DFT results

[ωB97X-D3(BJ)] the transition state of the gas-phase protolysis Rh(CH2CHCH2)3 + HCOOH → Rh(CH2CHCH2)2(HCOO) + CH3CHCH2, singlet path: interatomic distance R(Rh-C) of the cleaving bond = 2.35 angstrom, Mayer bond index of the breaking Rh···C bond = 0.48, interatomic distance R(H-O) of the cleaving bond = 1.22 angstrom, Mayer bond index of the breaking H···O bond = 0.47, length of the forming Rh–O bond = 2.20 angstrom, Mayer bond index for the forming Rh-O bond = 0.36
[transition-state theory on ωB97M-V//r²SCAN+rVV10] β-Si3N4(0001) with 6.0 Si-H/nm² and 6.0 NH/nm², butanethiol adsorbed, slab cell with a surface area of 1.50 nm² (remark: not checked against measurements): Arrhenius desorption activation energy of the intact molecule at 250 °C = 0.52 eV, log10 of the rate constant for non-dissociative desorption in s⁻¹ at 150 °C = 10.4, log10 of the rate constant for non-dissociative desorption in s⁻¹ at 250 °C = 11.7, log10 of the rate constant for non-dissociative desorption in s⁻¹ at 350 °C = 12.4, log10 of the rate constant for non-dissociative desorption in s⁻¹ at 450 °C = 13.0